DFT results

Compound  System  Functional  r$_{min}$(H–O), charge state q = +2 [Å]  Hydrogen displacement from the lattice site in the +2 charge state [Å]  r$_{min}$(H–Y), charge state q = -1 [Å]  Hydrogen displacement from the lattice site in the -1 charge state [Å]  r$_{min}$(H–Y), charge state q = -2 [Å]  Hydrogen displacement from the lattice site in the -2 charge state [Å]
rhombohedral YOF  H at the F position  HSE  0.97  2.00  2.34  0.05  2.30  0.05